{"formula": "GeSi9", "sg": "R3m", "case": "As_Si center (site 4 of 9), site fraction 1/27", "xc": "DFT-r2SCAN", "remark": "doubtful: it includes the strain energy of another functional's geometry", "substitutional energy [eV]": 0.58}
{"formula": "Al4TeSe2S", "sg": "P3m1", "case": "As_Se center (site 2 of 2), site fraction 1/8", "xc": "PBE+D3(BJ)", "substitutional energy [eV]": 1.81}
{"formula": "MgScAlO4", "sg": "R3m", "case": "Pb_Al center, site fraction 1/4", "xc": "DFT-PBE", "substitutional energy [eV]": 7.35}
{"formula": "HfZrTi2Si4", "sg": "P-1", "case": "Ga_Si center (next to 1 Hf, 2 Si, 4 Ti and 2 Zr), site fraction 1/16", "xc": "DFT-PBEsol", "substitutional energy [eV]": 0.54}
{"formula": "Ga2SeS", "sg": "P-6m2", "case": "Sn_Ga center (next to 1 Ga and 3 Se), site fraction 1/16", "xc": "PBE+D3(BJ)", "substitutional energy [eV]": 1.57}
{"formula": "LiSb", "sg": "P4/mmm", "case": "Ga_Li center, site fraction 1/16", "xc": "PET-OMAD-S (machine-learned potential)", "substitutional energy [eV]": 1.26}
{"formula": "HfPtS2Se2", "sg": "Imm2", "case": "Al_Hf center, site fraction 1/4", "xc": "PET-OMAD-S (machine-learned potential)", "substitutional energy [eV]": 1.82}
{"formula": "antiperovskite Na3OCl", "case": "Se_Cl center, site fraction 1/8", "xc": "PET-OMat-S (machine-learned potential)", "substitutional energy [eV]": 1.82}
{"formula": "2H-zinc(II) sulfide", "case": "As_S center, site fraction 1/18", "xc": "DFT-PBE", "substitutional energy [eV]": 2.58}
{"formula": "Al3PAsSb", "sg": "P3m1", "case": "Se substituting for P, 1 in 4", "xc": "PET-OMat-S+D3(BJ) (machine-learned potential)", "substitutional energy [eV]": 0.18}
{"formula": "YSc3B8", "sg": "P6/mmm", "case": "N substituting for B (site 1 of 2), 1 in 16", "xc": "DFT (LDA)", "remark": "doubtful: it includes the strain energy of another functional's geometry", "substitutional energy [eV]": -0.27}
{"formula": "In2GaAl3N6", "sg": "P3m1", "case": "Ge_N center (site 6 of 6), site fraction 1/18", "xc": "DFT-r2SCAN", "substitutional energy [eV]": 5.10}
{"formula": "gallium(III) nitride (GaN)", "case": "Fe_Ga center, site fraction 1/24", "xc": "MACE-MPA-0 (machine-learned potential)", "substitutional energy [eV]": 2.45}
{"formula": "ZrPCl", "sg": "P3m1", "case": "Se_Cl center, (0001)-oriented, in-plane biaxial strain of +2.4%, 1 of 9 sites doped", "xc": "MACE-MPA-0 (machine-learned potential)", "remark": "doubtful: it includes the strain energy of another functional's geometry", "substitutional energy [eV]": 1.08}
{"formula": "InSbSTe2", "sg": "R3m", "case": "Bi_Te center (6-fold site), site fraction 1/14", "xc": "r2SCAN+D4", "remark": "doubtful: it relaxed to a cell whose proportions differ from the given one's by over 8%", "substitutional energy [eV]": 0.57}
{"formula": "Mo4SSe7", "sg": "P3m1", "case": "W_Mo center (site 2 of 4), site fraction 1/12", "xc": "rev-vdW-DF2", "substitutional energy [eV]": 0.38}